Calculated properties

1. amorphous oxide of In and Ga in the atomic ratio 1:1, In atom (bonded to 5 O; 3.35 Å from the defect) at interstitial H (charge +1; as a hydroxyl; nearest metals In at 2.7 Å, In at 2.7 Å, In at 2.9 Å, Ga at 2.9 Å and In at 3.0 Å): LAK on r2SCAN geometries (remark: such values missed their lab check, which had only other elements; a learned potential made the glass) C_Q(¹¹⁵In) 231 MHz
2. dried a-SiO2 slab with a free OH coverage of 1.4 nm⁻² and strained Si exposed at the surface, N atom (bonded to H and 2 C) of intact adsorbed imidazole, surface concentration Γ = 0.69 nm⁻²: HSE06 ΔSCF on r2SCAN+rVV10 geometries (remark: its lab check passed, but had no case like this; one small patch, and a learned potential made the glass; the surface is metastable, as it has a lower form) E_B(N 1s) (adsorbate-free surface E_vac = 0, calibrated to one experimental line) 408.58 eV
3. second intermediate in the aqueous cleavage of the Si-Si bond of SiH(SiH3)2-SiH3 (a cluster model of silicon) by NH2O⁻, 3 further explicit waters, etchant at 1 mol/L, associative path; at this point: with the bond broken and a new group on the center: B3LYP-D4/C-PCM Si(central)–Si(leaving) bond length 3.589 angstrom, length of the new Si-O bond 1.709 angstrom, new bond–leaving group bond angle 163 deg
4. gas-phase dissociative ionization e⁻ + Ti(OtBu) → Ti + OtBu⁺ (rearranged) + 2 e⁻: CCSD(T)//ωB97X-D3(BJ) (remark: not checked against measurements; a ground state's spin is unsure; spin-contaminated) thermodynamic energy threshold E_thr at 0 K 10.15 eV